{"formula": "ordered Sr0.5Ca0.5Ag", "sg": "P4/mmm", "xc": "r2SCAN", "reflectance at 450 nm [%]": 49, "reflectance at 550 nm [%]": 52, "reflectance at 633 nm [%]": 47, "reflectance at 650 nm [%]": 46}